Simulation summary

ferroelectric orthorhombic (Pca2_1) HfO2(001) sandwiched between short-circuited Si-terminated MoSi2(001) electrodes, 8 cation planes thick, tetragonal MoSi2 strained to fit the film, abrupt single-domain model, polarization counted from cubic fluorite | PBEsol on r2SCAN+rVV10 geometries (remark: the same calculation in HSE06 missed its lab check) | electron barrier (interface that the polarization points away from): 1.65 eV | electron barrier (interface that the polarization points toward): 2.28 eV | hole barrier (interface that the polarization points away from): 2.80 eV | hole barrier (interface that the polarization points toward): 2.17 eV
alpha-quartz silicon(IV) oxide, missing O atom complexed with an interstitial H atom (V_O–H_i), lowest-energy configuration for each charge state | DFT (r2SCAN) (remark: not checked against measurements) | lowest principal value of the elastic dipole (positive if it expands the crystal) (charge +1, Fermi level at the valence band top): -4.8 eV | middle principal value of the elastic dipole (positive if it expands the crystal) (charge +1, Fermi level at the valence band top): -1.5 eV | highest principal value of the elastic dipole (positive if it expands the crystal) (charge +1, Fermi level at the valence band top): 2.7 eV
OH-terminated amorphous HfO2 (6.7 OH nm⁻²), reaction O-H* + HfCp(NMe2)3 → O-Hf(NMe2)3* + CpH (HfCp(NMe2)3 = (cyclopentadienyl)tris(dimethylamido)hafnium), 10 Pa gas pressure, 1.19 nm² cell | transition-state theory on r2SCAN+rVV10 (remark: this method missed its lab check on sticking probabilities; a higher saddle may lie on the way; crowded by its periodic images; includes a rearrangement of the surface; one patch of a glass that a learned potential made; other bonds change too; with estimated vibrations) | log10 of the net rate per site in s⁻¹, ignoring competing reactions (150 °C): -0.7 | log10 of the net rate per site in s⁻¹, ignoring competing reactions (250 °C): -1.6 | log10 of the net rate per site in s⁻¹, ignoring competing reactions (350 °C): -2.5 | log10 of the net rate per site in s⁻¹, ignoring competing reactions (450 °C): -3.1
hydroxyl-terminated α-Al2O3(0001) (15.3 μ-OH/nm²), band of the bend of OH bonded to two Al (3 modes per cell) at the reacting site after the step O-H* + SiCl4 → O-SiCl3* + HCl, cell area 1.4 nm² | r2SCAN+rVV10 (remark: not checked against measurements; the product may have lower forms; less sure, as it couples to atoms that were held) | infrared intensity (per cell, field normal to the surface): 37 km/mol
zinc monoselenide (F-43m), glide on (111) with slip vector 1/2[1-10], shuffle set, p = 2×10²⁰ cm⁻³ | HSE06 on r2SCAN geometries (remark: not checked against measurements) | unstable stacking fault energy (relaxed only along the normal): 830 mJ/m²
amorphous InGaZnO4 of low density (5.24 g/cm³), O atom (bonded to 1 In, 1 Ga and 1 Zn; 2.97 Å from the defect) at an O vacancy holding one H (charge +1; as H on metal; the missing O was bonded to 2 Ga and 1 Zn; nearest metals Ga at 1.7 Å, Zn at 1.8 Å, Ga at 2.8 Å, Zn at 3.4 Å and Ga at 3.7 Å) | HSE06 on r2SCAN geometries (remark: such values missed their lab check; a learned potential made the glass; the structure isn't a minimum in HSE06; includes a lasting rearrangement of the glass) | quadrupole coupling C_Q of ¹⁷O: 6.52 MHz
non-crystalline In2O3, In atom (bonded to 6 O at 2.10 to 2.59 Å), quenched sample no. 3, free of defects | r2SCAN with semicore states (remark: such values missed their lab check, which had only other elements; a learned potential made the glass) | quadrupole coupling C_Q of ¹¹⁵In: -273 MHz
Gd-doped, O-deficient tetragonal ZrO2 (P42/nmc) with Gd on 6.25% of cation sites and compensating vacancies on 1.56% of O sites, Zr30Gd2O63 SQS supercell, one configuration, matched to the polar phase's (111) plane at +2% biaxial strain, own lowest-energy orientation | HSE06 on r2SCAN+rVV10 geometries (remark: not checked against measurements; the tetragonal cell is distorted, and is tetragonal only on average; 4f levels left out) | calculated band gap (counting any defect levels): 5.54 eV
4H-carborundum, Si-site Cu (Cu_Si), 4H polytype, charge -1, spin 1, on the hexagonal site of Si, about C3v symmetry, nucleus: Cu with 4 C at 2.00 to 2.03 Å, part of the defect and with the most spin | hybrid DFT (HSE06) (remark: not fully relaxed) | net spin on the atom (in its Voronoi cell): 0.594 electrons | net s spin on the atom (in its PAW sphere): -0.006 electrons | net p spin on the atom (in its PAW sphere): 0.060 electrons | net d spin on the atom (in its PAW sphere): 0.461 electrons
Pd2Si (P-62m), randomly placed Si vacancies, 5.8 per 100 lattice sites, or 17% of the Si sites | DFT (PBEsol) (remark: many defects may have changed form on relaxing; a cell changed shape, which a film might not allow) | typical distance from Si to the nearest Si: 3.52 Å | typical distance from Si to the nearest Pd: 2.38 Å | typical distance from Pd to the nearest Pd: 2.75 Å
the reaction CH2CHCH2* → CH2CHCH* + H* on Ir(211) | harmonic transition-state theory on RPBE//rev-vdW-DF2 | log10 of the forward rate constant in s⁻¹ (200 °C): 5.9 | log10 of the forward rate constant in s⁻¹ (300 °C): 7.0 | log10 of the forward rate constant in s⁻¹ (400 °C): 7.8 | log10 of the backward rate constant in s⁻¹ (300 °C, per site at unit coverages): 7.2
molybdenum (Im-3m), Ru solute atom at the (110) surface, (5 4 -1) vicinal without reconstruction, 11.5 Å wide terraces separated by steps running along [1-11], Ru–Ru spacing 8.1 Å parallel to the steps, with respect to Ru replacing an outermost-layer Mo atom midway between steps | r2SCAN+rVV10 on rescaled PBEsol geometries (remark: not checked against measurements) | site energy (in place of a step-edge Mo atom): -0.22 eV | site energy (in place of a top-layer Mo atom at the step's foot): 0.26 eV | site energy (attached to the step as an adatom, with the extra Mo atom at the bulk's energy): 0.23 eV | site energy (as an adatom on the terrace, with the extra Mo atom at the bulk's energy): 0.54 eV
dissociation of an isolated SnCl(NH2)2 molecule into Sn(NH2)2 and Cl⁻ upon capture of a free electron | B2GP-PLYP-D3(BJ)//ωB97X-D3(BJ) (remark: not checked against measurements) | thermochemical threshold energy at 0 K: -1.53 eV
the reaction PtO* → Pt* + O* on Pt(111) | optB88-vdW//rev-vdW-DF2 (remark: the same calculation in rev-vdW-DF2 missed its lab check; the barrier may be far too high, as the path may not begin at the reactant's lowest pose) | activation barrier from the adsorbed reactant: 0.84 eV
[Si(C3H2O4)(OH)4]²⁻ dissolved in water, trigonal bipyramidal, singlet, ligand bound by 1 carboxyl O; ligand, in any protonation state: malonate | B3LYP-D4/C-PCM with no outer waters | highest harmonic wavenumber: 3832 cm-1
the reaction CH3C(CH)CHC(CH2)CH3* + O* → CH3C(C)CHC(CH2)CH3* + OH* on Ru(0001) | optB88-vdW//rev-vdW-DF2 (remark: the same calculation in rev-vdW-DF2 missed its lab check) | activation barrier from the separately adsorbed reactants: 1.43 eV
a-Ga-Zn-O (cation ratio Ga:Zn = 1:1), O atom (of those within 4 Å) whose 1s level changes most at an O vacancy (charge +2) | LAK on r2SCAN geometries (remark: such values missed their lab check; a learned potential made the glass; some sites include a lasting rearrangement of the glass) | size of the quadrupole coupling C_Q of ¹⁷O (mean over 8 sites): 4.49 MHz | size of the quadrupole coupling C_Q of ¹⁷O (lowest of 8 sites): 1.71 MHz | size of the quadrupole coupling C_Q of ¹⁷O (highest of 8 sites): 6.29 MHz | scatter (1σ) of the size of the quadrupole coupling C_Q of ¹⁷O (over 8 sites): 1.74 MHz
gas-phase reaction SnEt4 + H2O → SnEt3(OH) + C2H6 | PBE0-D3(BJ) (remark: not checked against measurements; the barrier from the reactants' complex may be much higher) | activation enthalpy at 298 K (one step, from separated reactants): 129.0 kJ/mol | activation entropy at 298 K and 1 bar (one step, from separated reactants): -153 J/(mol K)
2H-aluminium nitride, interstitial As (As_i) diffusion, path: the lowest for long-range travel, charge -1 | DFT (r2SCAN) (remark: a rival form or path lies close; not checked against measurements) | migration barrier at a hydrostatic volume change of -1.5%: 1.680 eV | migration barrier at a hydrostatic volume change of +1.5%: 1.643 eV | migration barrier at -2% biaxial strain in the (001) plane: 1.823 eV | migration barrier at +2% biaxial strain in the (001) plane: 1.519 eV | migration barrier at -1% strain under uniaxial stress along [100] in the most favourable orientation: 1.602 eV | migration barrier at +1% strain under uniaxial stress along [100] in the most favourable orientation: 1.622 eV
Σ19 (116)[1-10] symmetric tilt grain boundary in rock-salt TiN | r2SCAN + Landauer transport (remark: this method missed its lab check on pure metals' clean boundaries; may not be converged) | specific resistance: 2.13 fΩ m² | mean electron reflection probability: 71.3 % | Landauer conductance per area: 0.3352 ×10¹⁵ S/m²
bare Si(100) slab with p(2×2) dimer buckling, etch step Br2(g) → 2 Br (each on 1 Si) (Br2 breaking its Br-Br bond), 1.18 nm² surface cell | RPBE//r2SCAN+rVV10 (remark: not checked against measurements) | reaction energy (from the separated reactants to the product): -4.01 eV
Cl-passivated Si0.5Ge0.5(100)-2×1 (1 Cl/dimer atom) at an added O coverage of 0.8 atoms nm⁻², removal of one surface atom as GeO(g), 1.23 nm² surface cell | RPBE//r2SCAN+rVV10 (remark: not checked against measurements; a rebuilt layer, which a real surface needn't reach; an upper bound; one random arrangement of the alloy) | removal energy (at the easiest site found, with any ligands taken from the surface): 4.11 eV
the aqueous cleavage of the Si-N bond of Si(NH2)2(OH)-NHSiH3 (a cluster model of silicon nitride) by OH⁻, 3 further explicit waters, etchant at 1 mol/L, associative path | ωB97M-V/SMD//B3LYP-D4 (remark: this method missed its lab check) | electronic energy of the product complex relative to the separated reactants: -92.8 kJ/mol
surface reaction CH2_ads → CH_ads + H_ads on HfN(100), Hf/N termination | r2SCAN+rVV10//rev-vdW-DF2 (remark: not checked against measurements; the program warned about an electronic state) | reaction energy (each species adsorbed separately): 0.66 eV
ligand-exchange pathway from Rh(CH2CHCH2)3 + SiH2Cl2 to Rh(CH2CHCH2)2Cl + SiH2ClCH2CHCH2 in the gas phase | transition-state theory with Eckart tunneling on ωB97M-V//ωB97X-D3(BJ) (remark: not checked against measurements; part of the path wasn't followed, so the barrier may be higher) | log10 of the rate constant in cm³ molecule⁻¹ s⁻¹ (100 °C, high-pressure limit): -25.4 | log10 of the rate constant in cm³ molecule⁻¹ s⁻¹ (200 °C, high-pressure limit): -23.3 | log10 of the rate constant in cm³ molecule⁻¹ s⁻¹ (300 °C, high-pressure limit): -22.0 | log10 of the rate constant in cm³ molecule⁻¹ s⁻¹ (400 °C, high-pressure limit): -21.0
amorphous In-Ga-Zn oxide (In:Ga:Zn = 1:1:2), Zn atom (bonded to 4 O; 3.62 Å from the defect) at an O vacancy holding one H (charge +1; as H on metal; the missing O was bonded to 2 Ga and 1 Zn; nearest metals Ga at 1.8 Å, Ga at 2.1 Å, Ga at 3.2 Å, Zn at 3.4 Å and Zn at 3.4 Å) | DFT (r2SCAN) (remark: not checked against measurements; a learned potential made the glass; includes a lasting rearrangement of the glass; without the cell's charged background, about 0.2 eV higher per unit of positive charge; with the core hole its sign may differ) | initial-state Zn 1s binding-energy shift (relative to its element's mean in the defect-free film): 0.16 eV | initial-state Zn 1s binding-energy shift (relative to the same atom without the defect): 0.24 eV
S substituting for Si at the coincidence interface of tetragonal MoSi2(110) with bcc Ta(110), one solute atom per 1.06 nm², matched at 3:7 surface cells, rotated by 24.7°, Ta strained by 1.4% and -3.1% | DFT (r2SCAN) (remark: not checked against measurements; an idealized interface, with no sites tried inside the Ta; the conductor would break within itself first) | free-surface segregation energy from a substitutional site in bulk MoSi2 (negative if bound) (solute on the Ta fracture surface): -4.38 eV
180°-twisted HfSe2 bilayer with AbC AcB stacking, ε_xx = ε_yy = -4%, atomic planes listed from the bottom, A/B/C for anions and a/b/c for cations | HSE06 on r2SCAN+rVV10 geometries (remark: not checked against measurements) | valence band maximum relative to the vacuum above (at Γ): -5.511 eV | share of the valence band maximum on layer 1 from the bottom: 82 % | share of the valence band maximum on layer 2 from the bottom: 18 % | conduction band minimum relative to the vacuum above (at M): -4.956 eV | share of the conduction band minimum on layer 1 from the bottom: 1 % | share of the conduction band minimum on layer 2 from the bottom: 99 %
the third intermediate in the aqueous cleavage of the Si-O bond of Si(OSiH3)F2-OSiH3 (a cluster model of SiO2) by H2F3⁻, 3 further explicit waters, etchant at 1 mol/L, associative path; at this point: adduct | B3LYP-D4/C-PCM | Si-O distance (bond to the leaving group): 1.905 Å
HfZrO4 (Pc), C on O's site, polar orthorhombic phase, Hf and Zr in alternate (001) planes, charge +1, spin 1/2, on the O site with 2 Hf and 2 Zr at a mean 2.19 Å, about C1 symmetry, nucleus: Hf with 6 O at 2.06 to 2.25 Å and 1 C at 2.36 Å, 2.36 Å from the atom with the most spin | DD-PBE0 on HSE06 geometries (remark: this charge is never the stable one) | net spin on the atom (in its Voronoi cell): 0.053 electrons
regular Si-N bond near the interface of nitrided SiO2 on Si(001), 1.5 Å into the amorphous SiO2 from interface 1, total charge 0, reaction: Si-N + HF → Si-F + H-N | RPBE (remark: one path at one site in one model; may include a change elsewhere in the stack; not checked against measurements) | forward barrier: 0.56 eV | reverse barrier: 1.11 eV | reaction energy (final less initial state): -0.55 eV
amorphous Si3N4 with 4.3 NH2 and 4.3 NH per 100 Å² versus amorphous SiO2 with 4.1 OH per 100 Å², initial uptake of HfCl4 after the inhibitor trimethoxy(propyl)silane (100 Pa; a layer with a one-molecule gap in each cell wherever it stays), 10 Pa precursor partial pressure | transition-state theory on ωB97M-V//r2SCAN+rVV10 (no better than guessing on published processes) (remark: r2SCAN+rVV10 missed its lab check on sticking probabilities; first steps on ideal surfaces, not a film's selectivity; one patch of a glass that a learned potential made; the slab has a lower form; this approach missed its lab check on selectivity; uptake on Si3N4 may be too high) | log10 of the uptake rate on Si3N4 over that on SiO2 (150 °C): 0.0 | log10 of the uptake rate on Si3N4 over that on SiO2 (250 °C): 0.0 | log10 of the uptake rate on Si3N4 over that on SiO2 (350 °C): 0.0